Calculated properties

1. chalcopyrite ZnGeSb2 in I-42d, type: NaFeO2: the RPA on a second structure type (on r2SCAN's orbitals) E_rel (α-NaFeO2 type, RPA) 193 meV per atom, absolute value of the energy difference ΔE with respect to the α-NaFeO2 structure type in the random-phase approximation 193 meV per atom
2. chalcopyrite LiInS2 in I-42d, type: NaFeO2: the RPA on a second structure type (on r2SCAN's orbitals) E_rel (α-NaFeO2 type, RPA) 30 meV per atom, absolute value of the energy difference ΔE with respect to the α-NaFeO2 structure type in the random-phase approximation 30 meV per atom